* Zn3Ni4Mn2 (110) (space group C2/m), 9.9 Å film: HSEsol (remark: doubtful: it includes the strain energy of another functional's geometry) surface energy 1.85 J/m2